Computed values

At the PBEsol level, Rb2KInF6 (Fm-3m) shows a calculated minimum vertical band gap of 5.523 eV.
According to WC, In₂GaAl₂P₅ (R3m) has a calculated minimum vertical band gap of 1.146 eV.